{"compound": "bare Cu(111) surface", "system": "RuO4 adsorbed on a full inhibitor layer of HCOOH (bound by HCOOH → CHO2* + ½ H2; 6.7 per nm²), less one molecule per cell,, supercell area of 1.48 nm²", "method": "transition-state theory on rev-vdW-DF2//r2SCAN+rVV10", "remark": "not checked against measurements; with estimated vibrations", "Arrhenius Ea for molecular desorption at 250 °C [eV]": 1.72, "log10 of the rate constant for non-dissociative desorption in s⁻¹ at 150 °C": -3.5, "log10 of the rate constant for non-dissociative desorption in s⁻¹ at 250 °C": 0.4, "log10 of the rate constant for non-dissociative desorption in s⁻¹ at 350 °C": 3.1}
{"compound": "bare Mo(110) surface", "system": "MoCl5 adsorbed on a full inhibitor layer of 1-octanethiol (bound by OctSH → C8H17S* + ½ H2; 5.9 per nm²), supercell area of 1.54 nm²", "method": "transition-state theory on rev-vdW-DF2//r2SCAN+rVV10", "remark": "not checked against measurements; the adsorbed precursor is ionized, so this holds only at about one per cell; with estimated vibrations", "Arrhenius Ea for molecular desorption at 400 °C [eV]": 0.86, "log10 of the rate constant for non-dissociative desorption in s⁻¹ at 250 °C": 8.5, "log10 of the rate constant for non-dissociative desorption in s⁻¹ at 400 °C": 10.4, "log10 of the rate constant for non-dissociative desorption in s⁻¹ at 550 °C": 11.5}
{"compound": "bare TiN(100)", "system": "bis(ethylcyclopentadienyl)ruthenium adsorbed on a full inhibitor layer of CF3COOH (bound by CF3COOH → C2O2F3* + ½ H2; 5.6 per nm²), 1.78 nm² cell", "method": "transition-state theory on rev-vdW-DF2//r2SCAN+rVV10", "remark": "not checked against measurements; with estimated vibrations", "Arrhenius Ea for molecular desorption at 250 °C [eV]": 0.58, "log10 of the rate constant for non-dissociative desorption in s⁻¹ at 150 °C": 11.3, "log10 of the rate constant for non-dissociative desorption in s⁻¹ at 250 °C": 12.6}
{"compound": "amorphous Ta2O5 with 4.7 OH per nm²", "system": "MoCl5 adsorbed on a full inhibitor layer of bis(dimethylamino)dimethylsilane (bound by SiMe2(NMe2)2 + H* → SiC4H12N* + C2H7N; 3.1 per nm²), less one molecule per cell,, 1.27 nm² cell", "method": "transition-state theory on rev-vdW-DF2//r2SCAN+rVV10", "remark": "not checked against measurements; one patch of a glass that a learned potential made; the adsorbed precursor is ionized, so this holds only at about one per cell; the slab has a lower form; with estimated vibrations", "Arrhenius Ea for molecular desorption at 400 °C [eV]": 0.70, "log10 of the rate constant for non-dissociative desorption in s⁻¹ at 250 °C": 9.7, "log10 of the rate constant for non-dissociative desorption in s⁻¹ at 400 °C": 11.3, "log10 of the rate constant for non-dissociative desorption in s⁻¹ at 550 °C": 12.2}